First-principles data

m-HfO₂, O-site N complexed with an interstitial H atom, charge 0, at a 3-fold site of O, C1 symmetry, local vibrational mode: the 2nd highest of 2, a bend or wag of H across its bond to N / PBEsol at r2SCAN's lattice / mode frequency (harmonic): 858 cm-1
Si(110) slab with H atoms on the remaining surface sites, band of the bend of SiH bonded to two Cl and Si (the higher in wavenumber of 2 such; one mode per cell) at the reacting site after the step SiHCl3(g) → SiHCl2* + Cl* (at two bonded surface atoms (bare Si and bare Si)), supercell cross-section 1.3 nm² / rev-vdW-DF2 (remark: the product may have lower forms) / harmonic normal-mode frequency: 766 cm-1
alpha-quartz SiO₂ [P3₂21], Si-site C complexed with Si-site Sn, charge 0, C1 symmetry, local vibrational mode: the 3rd highest of 5, in a phonon gap / RPBE at r2SCAN's lattice (remark: its lab check passed, but had no case like this; the structure may be metastable in r2SCAN) / mode frequency (harmonic): 941 cm-1
β-Si3N4(0001) with 6.0 NH2 and 6.0 NH per nm², band of the symmetric Mo-Cl stretch of Cl bonded to Mo (one mode per cell) at the reacting site before the step N-MoCl4* + NH3 → N-MoCl3(NH2)* + HCl (earlier: MoCl5 binds at N-H and loses Cl as HCl; one surface proton had also moved), 1.5 nm² cell / rev-vdW-DF2 (remark: such values missed their lab check in r2SCAN+rVV10; less sure, as it couples to atoms that were held) / harmonic normal-mode frequency: 340 cm-1
alpha-Al₂O₃, Al-site C complexed with Al-site C, charge +2, Ci symmetry, local vibrational mode: the highest of 6, shared by the defect's C and C / RPBE at r2SCAN's lattice (remark: its lab check passed, but had no case like this) / mode frequency (harmonic): 1472 cm-1
(101̄0) face of GaN whose topmost Ga atoms each carry one OH and whose topmost N atoms each carry one H, band of the O-H stretch of weakly hydrogen-bonded OH bonded to Ga (6 modes per cell), supercell cross-section 1.0 nm² / DFT-PBEsol / mean harmonic wavenumber weighted by IR intensity: 3582 cm-1
4H-SiC, native C interstitial, 4H polytype, charge 0, Cs symmetry, local vibrational mode: the 4th highest of 4, in a phonon gap / DFT-r2SCAN (remark: its lab check passed, but had no case like this; the ground state's spin is unsure) / mode frequency (harmonic): 658 cm-1 / harmonic frequency with ¹³C substituted for ¹²C at the defect C atom: 654 cm-1
Ge(001)-2×1 with adsorbed H on all spectator sites, band of the rock of SiH3 bonded to Ge (4 modes per cell) at the reacting site after the step Si2H6(g) → SiH3* + SiH3* (at the two atoms of one dimer (bare Ge and bare Ge)), supercell cross-section 2.6 nm² / DFT-PBEsol (remark: the product may have lower forms) / mean harmonic wavenumber weighted by IR intensity: 471 cm-1